methyl-terminated OSG (SiCOH) with Me/Si ≈ 0.33 (Si30C10O55H30 cell), one CH4 molecule, single-cell bottleneck, center-to-nearest-atom distance 1.27 Å in the pristine glass, closest gas–glass approach 2.01 Å between H and H
functional: r2SCAN+rVV10
remark: not checked against measurements; the glass is a bond-switching model
barrier to permeation (highest point of the easiest path through the glass, relative to the free gas): 0.48 eV
barrier to diffusion (highest point of the easiest path through the glass, relative to the lowest site): 0.74 eV
zero-point correction to the barrier to permeation: 0.07 eV

low-k organosilicate glass (SiCOH) with a 2:3 CH3:Si ratio (Si27C18O45H54 supercell), one CO molecule, at the limiting aperture of a single model cell, centered 1.91 Å from the closest atom of the undeformed glass, with a nearest contact of 2.48 Å from diffusant C to network H
functional: rev-vdW-DF2 on r2SCAN+rVV10 geometries
remark: not checked against measurements; the glass is a bond-switching model; the top is approximate, as no saddle converged
barrier to permeation (highest point of the easiest path through the glass, relative to the free gas): -0.01 eV
barrier to diffusion (highest point of the easiest path through the glass, relative to the lowest site): 0.21 eV

fluorosilicate glass (SiOF) with 7% F (modelled as Si36F8O68), one HF molecule
functional: rev-vdW-DF2 on r2SCAN+rVV10 geometries
remark: not checked against measurements; the glass is a bond-switching model; in some cells the gas only turns or shifts at the saddle
barrier to permeation (highest point of the easiest path through the glass, relative to the free gas, median over 5 cells): -0.01 eV
barrier to diffusion (highest point of the easiest path through the glass, relative to the lowest site, median over 5 cells): 0.36 eV

amorphous SiO2 of low density, one H2 molecule, at one cell's bottleneck, in a ring of 9 Si and 9 O atoms, centred 2.68 Å from the nearest atom of the undisturbed glass, closest contact H to O 2.52 Å
functional: r2SCAN on r2SCAN+rVV10 geometries
remark: not checked against measurements; the glass is a bond-switching model; one of the path's saddles is unconfirmed, so the barrier may be too low
barrier to permeation (highest point of the easiest path through the glass, relative to the free gas): 0.05 eV
barrier to diffusion (highest point of the easiest path through the glass, relative to the lowest site): 0.09 eV

Si2N2O in the amorphous state, one H2 molecule, at the diffusion bottleneck of one model cell, within a ring of 5 silicon, 4 nitrogen and 1 oxygen atoms, centred 1.87 Å from the nearest atom of the undistorted glass, with a closest contact of 1.93 Å between H and N
functional: PBE0-D3(BJ) on r2SCAN+rVV10 geometries
remark: not checked against measurements; a learned potential made the glass
barrier to permeation (highest point of the easiest path through the glass, relative to the free gas): 1.50 eV
barrier to diffusion (highest point of the easiest path through the glass, relative to the lowest site): 1.65 eV

amorphous SiOC (9 at.% C, no H, modeled as Si42C10O64), one NH3 molecule, bottleneck of one cell, ring = 9 Si + 9 O, d(bottleneck center–nearest atom) = 2.39 Å in the unperturbed host, guest–host d_min = 2.17 Å for H···O
functional: PBE0-D3(BJ) on r2SCAN+rVV10 geometries
remark: not checked against measurements; the glass is a bond-switching model; for the intact gas, which may also react with the glass
barrier to permeation (highest point of the easiest path through the glass, relative to the free gas): 0.01 eV
barrier to diffusion (highest point of the easiest path through the glass, relative to the lowest site): 1.08 eV

hydrogenated amorphous silicon-carbon alloy (a-SiC:H) with 42 at.% H (model composition Si40C44H60), one Kr atom
functional: PBE0-D3(BJ) on r2SCAN+rVV10 geometries
remark: not checked against measurements; the glass is a bond-switching model
barrier to permeation (highest point of the easiest path through the glass, relative to the free gas, median over 5 cells): 2.60 eV
barrier to diffusion (highest point of the easiest path through the glass, relative to the lowest site, median over 5 cells): 2.27 eV

phosphosilicate glass with one P to eight Si (modelled as Si32P4O74), one triplet O2 molecule, at one cell's bottleneck, in a ring of 9 Si, 1 P and 10 O atoms, centred 2.06 Å from the nearest atom of the undisturbed glass, closest contact O to O 2.51 Å
functional: r2SCAN+rVV10
remark: not checked against measurements; the glass is a bond-switching model; the search can miss sites where the gas takes an electron or reacts
barrier to permeation (highest point of the easiest path through the glass, relative to the free gas): 0.54 eV
barrier to diffusion (highest point of the easiest path through the glass, relative to the lowest site): 0.82 eV
zero-point correction to the barrier to permeation: 0.05 eV

amorphous SiO2 with one OH group to six Si (modelled as Si36O75H6), one H2 molecule, at one cell's bottleneck, in a ring of 10 Si and 10 O atoms, centred 1.65 Å from the nearest atom of the undisturbed glass, closest contact H to H 2.01 Å
functional: r2SCAN+rVV10
remark: not checked against measurements; the glass is a bond-switching model
barrier to permeation (highest point of the easiest path through the glass, relative to the free gas): 0.42 eV
barrier to diffusion (highest point of the easiest path through the glass, relative to the lowest site): 0.55 eV
zero-point correction to the barrier to permeation: 0.13 eV

organosilicate glass (SiCOH) with one methyl group to each Si (modelled as Si22C22O33H66), one Ne atom, at one cell's bottleneck, centred 1.28 Å from the nearest atom of the undisturbed glass, closest contact Ne to H 2.22 Å
functional: r2SCAN+rVV10
remark: not checked against measurements; the glass is a bond-switching model
barrier to permeation (highest point of the easiest path through the glass, relative to the free gas): 0.21 eV
barrier to diffusion (highest point of the easiest path through the glass, relative to the lowest site): 0.33 eV
zero-point correction to the barrier to permeation: 0.02 eV

amorphous Si28B6P4O75 (BPSG, 3 B : 2 P : 14 Si), one H2O molecule, at the bottleneck of one simulation cell, in a ring of 6 Si, 1 B, 1 P and 8 O atoms, centered 2.13 Å from the nearest atom of the unperturbed glass, shortest contact H–O 1.77 Å
functional: rev-vdW-DF2 on r2SCAN+rVV10 geometries
remark: not checked against measurements; the glass is a bond-switching model; a lower path may be missing
barrier to permeation (highest point of the easiest path through the glass, relative to the free gas): 0.08 eV
barrier to diffusion (highest point of the easiest path through the glass, relative to the lowest site): 1.02 eV

Al2SiO5 in the amorphous state, one Ar atom, at one cell's limiting aperture, a ring window of 5 Al, 2 Si and 7 O atoms, centered 1.48 Å from the closest atom of the undeformed glass, nearest contact Ar–O 2.46 Å
functional: r2SCAN+rVV10
remark: not checked against measurements; a learned potential made the glass; bonds of the glass change
barrier to permeation (highest point of the easiest path through the glass, relative to the free gas): 2.53 eV
zero-point correction to the barrier to permeation: 0.03 eV